First-principles data

- tetragonal Mo5Cr4 (I4/mmm, tetragonal), (210) surface plane, spin-paired calculation: LDA surface energy 3.6 J/m2
- cubic ordered In0.875Al0.125As (F-43m, cubic), (100) surface plane: r2SCAN+rVV10 surface energy 0.9 J/m2
- orthorhombic SrAg2 (Imma, orthorhombic), (031) surface plane: r2SCAN surface energy 0.8 J/m2
- tetragonal ordered Sn0.5Ge0.5O2 (I41md, tetragonal), (211) surface plane: r2SCAN surface energy 1.3 J/m2
- rhombohedral Cu9Au5 (R-3m, rhombohedral), (10-11) surface plane: r2SCAN surface energy 1.1 J/m2
- rhombohedral Ti5Al2C3 (R-3m, rhombohedral), (01-12) surface plane: PBEsol surface energy 2.2 J/m2
- triclinic BiTaO4 (P-1, triclinic), (001) surface plane: r2SCAN surface energy 0.8 J/m2
- monoclinic Fe5Ni2ZnSb16 (P2/m, monoclinic), (101) surface plane: r2SCAN surface energy 0.8 J/m2
- triclinic Sr13Ir2 (P-1, triclinic), (100) surface plane: r2SCAN surface energy 0.4 J/m2
- orthorhombic SrSbF5 (Pbcm, orthorhombic), (111) surface plane: r2SCAN+rVV10 surface energy 0.5 J/m2
- cubic SrCuGa (P213, cubic), (401) surface plane: r2SCAN+rVV10 surface energy 1.1 J/m2
- cubic HfRh3B (Pm-3m, cubic), (110) surface plane: r2SCAN+rVV10 surface energy 2.7 J/m2
- Ag2ZnGa (Pmm2), (100) surface: r2SCAN surface energy 0.8 J/m2
- hexagonal Ta2SiC (P63/mmc, hexagonal), (10-12) surface plane: r2SCAN surface energy 2.5 J/m2
- orthorhombic SrB4S7 (Pmn21, orthorhombic), (010) surface plane: r2SCAN surface energy 0.4 J/m2
- zincblende ZnS (F-43m, cubic), (110) surface plane: r2SCAN surface energy 0.6 J/m2
- tetragonal ordered BaHf0.5Ti0.5O3 (P4mm, tetragonal), (110) surface plane: r2SCAN surface energy 1.2 J/m2
- hexagonal FeGe (P6/mmm, hexagonal), (20-21) surface plane: r2SCAN surface energy 1.4 J/m2
- orthorhombic Y2NbCo2 (Immm, orthorhombic), (013) surface plane: r2SCAN surface energy 1.6 J/m2
- A15 Mo3Ge, (310) surface plane: r2SCAN surface energy 2.7 J/m2
- RuTe2 (Pa-3), (100) surface: r2SCAN surface energy 0.9 J/m2
- monoclinic W15MnB16 (C2, monoclinic), (110) surface plane: r2SCAN surface energy 3.0 J/m2
- orthorhombic Ba3Pt4As4 (Immm, orthorhombic), (013) surface plane: r2SCAN surface energy 0.7 J/m2
- tetragonal Mg16TiSn7Ge8P32 (I-4, tetragonal), (103) surface plane: r2SCAN (remark: may be polar) surface energy 0.9 J/m2